Calculations on diffusion of the pair of substitutional S and a vacancy on Si sites along the coincidence interface of tetragonal MoSi2(110) with TiN(001) (matched at 6:12 surface cells, rotated by 1.7°, TiN strained by 2.7% and -3.8%) with PBEsol (remark: the same calculation in r2SCAN missed its lab check; an idealized interface) yield a migration barrier (along [-111]) of 1.33 eV, a migration barrier (in the plane, perpendicular to [-111]) of 1.33 eV, a migration barrier in the easiest direction minus the bulk's of 0.21 eV and a migration barrier in the easiest direction minus the bulk's, plus the segregation energy of -1.69 eV.
Calculations on Σ3 (111)[1-10] symmetric tilt grain-boundary diffusion of interstitial B in CsCl-type RhAl with PBEsol (remark: not checked against measurements) yield a migration barrier (along [1-10]) of 1.63 eV, a migration barrier (along [11-2]) of 1.63 eV, a migration barrier in the easiest direction minus the bulk's of 1.07 eV and a migration barrier in the easiest direction minus the bulk's, plus the segregation energy of -2.25 eV.